Simulation summary

AcFBrI (R3m), two-dimensional crystal, 2 layers
functional: HSE06+D3(BJ)
remark: doubtful
VBM depth below vacuum: 7.25 eV

ZrAuIn, film with its surfaces parallel to the (10-10) planes, about 12 Å thick (on the ordered crystal's own axes), with Cu for the outermost Au
functional: DFT-HSE06
calculated bandgap: 0.00 eV

Hf₂TiS₅Se, two-dimensional crystal
functional: DFT-r2SCAN
calculated widest band gap in the vicinity of the Fermi level: 0.798 eV
calculated highest occupied to lowest unoccupied eigenvalue gap: 0.798 eV

InGa₄AsSb₄(010) (Cm), 6.5 Å film
functional: DFT-r2SCAN
VBM depth below vacuum: 4.88 eV

Hf₆InGaN (P3m1)
functional: DFT-HSE06
calculated bandgap: 0.00 eV

MoPt₃Cu₂ (P4/mmm)
functional: HISS
calculated bandgap: 0.00 eV

ramsdellite titanium dioxide, Ti-site Te (Te_{Ti}), 1 in 16
functional: DFT-HSE06
substitutional energy: 7.84 eV

Yb₂FeS₄ thiospinel, neutral Fe-site vacancy (V_{Fe}), 28-atom cell
functional: DFT-r2SCAN
remark: 4f moments left out
DOS within ~0.4 eV of EF: 0.239 states/eV per atom
near-EF spin polarization: -97.48 %
total magnetic moment per cell: 14 Bohr magnetons
maximum spin magnetic moment on a single atom: 3.618 Bohr magnetons

Ta₂MoPd (P4/mmm), Ta-site Sc (Sc_{Ta}), 1 in 16
functional: r2SCAN+SOC
DOS within ~0.4 eV of EF: 0.740 states/eV per atom

α-Ti (P63/mmc), (10-11) surface, 6.6 Å film
functional: DFT-PBEsol
calculated bandgap: 0.00 eV
measured: bulk Ti (P63/mmc): band gap = 0 eV (a metal, no gap)

CaAg₂In, film with its surfaces parallel to the (10-10) planes, about 8 Å thick (on the ordered crystal's own axes), with Cu for the outermost Ag
functional: DFT-HSE06
workfunction: 3.17 eV

ScSe₂(001) (C2/m), 10.4 Å film
functional: DFT-HSE06
surface energy σ: 0.30 J m⁻²

CaPdZn11 (P-1), neutral Zn vacancy (site 4 of 7), 26-atom cell, from the pure elements
functional: DFT-PBEsol
E_form: 0.87 eV

MgScPt(001) (Pnma), 4.1 Å film
functional: DFT-r2SCAN
workfunction: 2.88 eV

K₂N₂O₅ (P1), neutral K-site vacancy (V_{K}) (6-fold site), 54-atom cell, from the pure elements
functional: DFT-PBEsol
E_form: 3.96 eV

Ti₂WGe₂ (P4/mbm), neutral N at an interstitial site (Nᵢ), 30-atom cell
functional: rev-vdW-DF2
DOS within ~0.4 eV of EF: 0.544 states/eV per atom

RuNiSi (Pnma)
functional: DFT-PBEsol
remark: without LO-TO splitting
highest Γ-point phonon frequency: 405 cm-1

AgRhF₄ (P2₁/c), Rh-site Co (Co_{Rh}), 1 in 4
functional: DFT-r2SCAN
calculated widest band gap in the vicinity of the Fermi level: 0.393 eV
calculated highest occupied to lowest unoccupied eigenvalue gap: 0.000 eV

Hf₈C₃As₂N₃ (P-3m1)
functional: DFT-r2SCAN
lattice constant a: 3.324 Å
c: 22.80 Å

Zr₄WZn₃ (P4/mmm), Zn-site Ag (Ag_{Zn}) (next to 1 W, 5 Zn and 8 Zr), 1 in 12
functional: DFT-r2SCAN
substitutional energy: 0.72 eV

TaRuCo₂ (I4/mmm)
functional: DFT-PBEsol
E_f: -0.18 eV per atom

MgSc₄C₂S (P-6m2)
functional: DFT-r2SCAN
lattice constant a: 3.390 Å
c: 14.13 Å

TiCoNiCu (P4mm), (110) surface, 8.4 Å film
functional: DFT-r2SCAN
DOS within ~0.2 eV of EF: 0.607 states/eV per atom
near-EF spin polarization: -33.51 %
maximum spin magnetic moment on a single atom: 1.254 Bohr magnetons

V3Si2 (P4/mbm), (100) surface, 9.5 Å film
functional: PET-MAD-S 1.6 (machine-learned potential)
surface energy σ: 2.89 J m⁻²

Sc4Ir3Ag (R-3m), (11-20) surface, 4.6 Å film
functional: DFT-r2SCAN
calculated bandgap: 0.00 eV

TaNb₂W₈(100) (C2/m), 7.8 Å film
functional: DFT-r2SCAN
surface energy σ: 3.48 J m⁻²

RbNaCdO₂, film with its surfaces parallel to the (001) planes, about 7 Å thick (on the ordered crystal's own axes), with Tl for the outermost Rb
functional: DFT-r2SCAN
VBM depth below vacuum: 4.56 eV

PtHg, (110) film, about 8 Å thick, with Cd for the outermost Hg
functional: DFT-r2SCAN
workfunction: 4.51 eV

Ca₂PbI₆ (P-31m), two-dimensional crystal, 1 layer
functional: HSE06+D3
cleavage energy: 0.11 J m⁻²

ZrPtZnIn, (110) film, about 9 Å thick, with Cd for the outermost In
functional: DFT-PBEsol
average nearest-neighbor distance: 2.717 Å
out-of-plane distance between the outermost atoms: 7.803 Å
nearest-neighbour separation between a substitutional atom and the host film: 2.785 Å

Hf₂IrCo₂, film with its surfaces parallel to the (100) planes, about 10 Å thick (on the ordered crystal's own axes), with Fe for the outermost Co
functional: DFT-HSE06
DOS within ~0.2 eV of EF: 0.384 states/eV per atom
near-EF spin polarization: 29.03 %
maximum spin magnetic moment on a single atom: 3.207 Bohr magnetons

Nb₅Ru₃(110) (P4/mmm), 9.0 Å film
functional: DFT-HSE06
DOS within ~0.2 eV of EF: 0.623 states/eV per atom